{"compound": "BaSrAuGe", "space_group": "R3m, #160", "system": "at the lattice parameters of BaSrCuGe", "method": "r²SCAN", "ab-plane electron-phonon resistivity at 300 K [uOhm cm]": 35.53, "phonon-limited resistivity along the c axis at 300 K [uOhm cm]": 147.4, "electron-phonon coupling constant λ": 0.337, "electronic mean free path ℓ at 300 K [nm]": 5.906}